First-principles data

Compound & Symmetry & Method & Result \\
\hline
ordered In₀.₂₅Al₀.₇₅Sb & Amm2, no. 38 & DFT (r2SCAN) & mass density 4.602 g/cm³; mean nearest-neighbour distance 2.691 Å; unit-cell edge length a 4.432 Å; length of lattice vector b 8.868 Å; unit-cell parameter c 12.54 Å; average distance from the Sb site to its 4 nearest neighbors 2.716 Å \\
ZrRu2TaN4 & P2/m & DFT-PBEsol & density of states N(E) averaged over approximately EF ± 0.2 eV 0.377 states/eV per atom; G_Hill 154.3 GPa; VRH Young's modulus 399.7 GPa; Poisson's ratio (Voigt–Reuss–Hill average) 0.295; longitudinal sound speed in the polycrystalline material 6.995 km s⁻¹; S-wave velocity of the polycrystalline material 3.769 km s⁻¹ \\